First-principles data

crystal  system  theory  remark  min. d(O–Mo), adsorbate O to surface Mo [Å]
CF3COOH on Mo(110) precovered with 0.5 ML O in threefold hollow sites, (2×1) cell  adsorbed as the whole molecule, 0.89 per square nanometre  vdW-DF2  at best metastable, as a reacted form is lower in r2SCAN+rVV10  2.42